Simulation summary

Formula & Space group & Case & Theory & Work function φ [eV] \\
\hline
monoclinic HfTiGe$_{2}$Si$_{2}$(100) slab & C2, No. 5 & t$_{film}$ = 4.3 Å & PBEsol & 4.30 \\